DFT results

Compound  Symmetry  System  Functional  Result  observed
Mg$_2$AsN$_3$  Cmc2$_1$, no. 36  (110) slab  DFT (r2SCAN)  surface energy 1.7 J/m²  -
Fe$_2$WO$_6$  Pbcn, no. 60  -  r2SCAN+U (on a learned potential's structures, which DFT didn't relax again where its forces were small, with any size correction from that potential's own relaxations)  3D migration barrier of interstitial H 1.224 eV  -
Y$_4$Ni$_3$Ir  Pmm2, no. 25  -  DFT (r2SCAN)  mean atomic volume 21 Å³/atom  -
Hg$_2$CdTe$_3$  Cc, no. 9  -  the study of doping limits (r2SCAN+rVV10, against HSE06's band edges)  upper limit of the Fermi level under n-type doping, measured down from the CBM -0.42 eV; p-type doping limit relative to the valence band maximum -0.32 eV; lower of the n-type and p-type doping limits -0.42 eV  -
Zn$_3$BeS$_4$  I$\bar{4}$2m, no. 121  -  G0W0 with spin-orbit coupling  theoretical energy gap 4.5 eV  -
GeAs$_2$Te$_4$  R3m, no. 160  -  r2SCAN+rVV10  crystal density 6.26 g/cm3; energy above the convex hull of competing phases 14 meV/atom; energy of cohesion 2.90 eV atom⁻¹; N(E$_F$) 0.02 per eV per atom  GeAs2Te4 (trigonal, R-3m): density 6.26 g/cm³ (X-ray density)
Th4OsSe3  P2/c  -  hybrid DFT (HSE06)  theoretical energy gap 0.0 eV  -
MgBeSe$_2$  I$\bar{4}$2d, no. 122  gap: HSE06, wavelength: 589, thickness: 500  r2SCAN with independent particles and HSE06's gap, at long wavelengths  long-wavelength refractive index (IPA) 2.23; static birefringence Δn (IPA) 0.009  -